[r²SCAN] monoclinic TiNb₅C₆ (C2/m): ε′(633 nm) = 0.66, imaginary part of the dielectric constant at a wavelength of 633 nm = 9.8
[r²SCAN] skutterudite PrFe₄As₁₂: density of states at the Fermi energy = 0.33 per eV per atom
[r²SCAN] tetragonal Y₂IrAu₃Ga₄ (P4̄m2): mean atomic volume = 18.9 Å³/atom
[r²SCAN] monoclinic RbNaRuO₄ (P2₁/m), 99Ru Mössbauer spectrum: Ru Mössbauer shift δ (w.r.t. Ru metal) = 0.47 mm/s, Ru Mössbauer quadrupole coupling constant e²qQ = -0.19 mm/s, electric field gradient (EFG) V_zz at ruthenium nuclei = -2.44 ×10²¹ V/m², quadrupole asymmetry parameter for ruthenium = 0.79
[r2SCAN+rVV10] tetragonal Y₄ZrSb₅ (I4/m): density of states at the Fermi energy = 0.26 per eV per atom
[r²SCAN] rhombohedral Mn₃FeTe₆ (R3): elastic constant C11 = 77.8 GPa, elastic constant C12 = 31.3 GPa, elastic constant C13 = 34.3 GPa, elastic constant C33 = 62.0 GPa, elastic constant C44 = 21.2 GPa, elastic constant C14 = -2.2 GPa
[r²SCAN] hexagonal SnNbS₂ (P6̄m2): ε_2^inter(0.5 eV) = 16, ε_2^inter(0.75 eV) = 4.8, ε_2^inter(1 eV) = 11, ε_2^inter(1.25 eV) = 16, ε_2^inter(1.5 eV) = 13, ε_2^inter(2 eV) = 13
[r²SCAN] orthorhombic HfIr₆Zn₅ (Cmmm): ε_2^inter(0.5 eV) = 61, ε_2^inter(0.75 eV) = 34, ε_2^inter(1 eV) = 18, ε_2^inter(1.25 eV) = 13, ε_2^inter(1.5 eV) = 12, ε_2^inter(2 eV) = 15